DFT results

Formula & System & Functional & Remark & Energy (enthalpy) relative to AbBcA BaCcB stacking [meV per unit cell] & Interlayer spacing between the facing atomic planes [Å] \\
\hline
bilayer of α-In2Se3 (fourfold side up) on α-In2Se3 (fourfold side down) in AbBcA AcBbA stacking & vertical pressure Pz = 4 GPa, site labels in bottom-up order, uppercase anions & optB86b-vdW & not checked against measurements; a layer's own planes slip at some shifts, so it may keep its form only by symmetry; sensitive to the choice of valence shells & 402.98 & 3.310 \\